Computed values

Formula, System, Method, Remark, Hill bulk modulus [GPa], Hill shear modulus [GPa]
"Ce-doped Pca21 ZrO2, 12.5% of cation sites, with (100)-layered dopants occupying adjacent cation planes in sequence", "stress-free, Zr28Ce4O64 cell", r2SCAN, not checked against measurements, 196, 97
polar orthorhombic (Pca21) HfO2 with Sc on 12.5% of the cation sites and Mo on 6.25% of the cation sites, "stress-free, one quasi-random Hf26Sc4Mo2O64 cell", r²SCAN+rVV10, not checked against measurements, 196, 108
"polar orthorhombic (Pca21) HfO2 with Sr on 3.12% of the cation sites, compensating vacancies on 1.56% of the O sites and uncompensated vacancies on 3.12% of the O sites", "stress-free, one quasi-random Hf31SrO61 cell", LDA, not checked against measurements, 218, 106